| Formula | Case | Theory | Remark | Result |
|---|---|---|---|---|
| reaction MoCp2Cl* + Al(CH3)3Cl* → Mo(CH3)Cp2Cl* + Al(CH3)2Cl* on Mo(110) | - | harmonic transition-state theory on RPBE//rev-vdW-DF2 | close to its periodic image, so may depend on the cell's size; the barrier may be far too high, as the path may not begin at the reactant's lowest pose; only an estimate, as no saddle converged | log10 of the backward rate constant in s⁻¹ (300 °C, per site at unit coverages) -14.2 |
| O$_{2}$* dissociation to 2 O* on C$_{2}$H$_{5}$/Ru(10$\bar{1}$5) at a coverage of 5.9 C$_{2}$H$_{5}$/nm² | in-plane cell area 1.35 nm² | r2SCAN+rVV10//rev-vdW-DF2 | the same calculation in rev-vdW-DF2 missed its lab check on clean surfaces' barriers; it may split as it lands; the layer has a lower arrangement that the search missed; the layer rearranges into a higher form than its reference, and a lower one may exist; the search may have missed a lower arrangement of the layer | activation barrier from the adsorbed reactant 0.11 eV |